| Compound | Symmetry | Method | Remark | net magnetic moment μ [μB per atom] |
|---|---|---|---|---|
| Fe1 Np1 Si2 | P2$_1$/m | r²SCAN | - | 0.00 |
| Ge2Te3 | F222 | r2SCAN+rVV10 | - | 0.00 |
| Al1 H4 Li1 O4 | P2$_1$ | r2SCAN+rVV10 | - | 0.00 |
| Er7Ir2Po2 | Imm2 | r²SCAN | 4f moments left out | 0.00 |
| Cl1 O1 Y1 | R-3m | vdW-DF3-opt2 | - | 0.00 |
| C1 N1 Rb1 S1 | Pbcm | r²SCAN | - | 0.00 |
| Mg1 Mo1 O4 | C2/m | r2SCAN+U | - | 0.00 |
| Ba2 Cr2 O8 Sr1 | P1 | r2SCAN+U | - | 0.15 |
| Cl6 K2 Pb1 | P2$_1$/c | HSEsol | - | 0.00 |
| F3 Tl1 | I-4 | r2SCAN+rVV10 | - | 0.00 |
| Li2 O2 | P-62m | r²SCAN | - | 0.00 |
| Bi2 Pb2 Te5 | P3m1 | r2SCAN+rVV10 | - | 0.00 |
| Co1 Ge1 Mn2 Th1 | I4mm | r²SCAN | - | 0.00 |
| B2 Cu1 Li1 Ni2 | P6$_2$22 | r²SCAN | - | 0.00 |
| NaGaSe2 | I-42d | r2SCAN+rVV10 | - | 0.00 |
| CuPS | Pnma | HSEsol | - | 0.00 |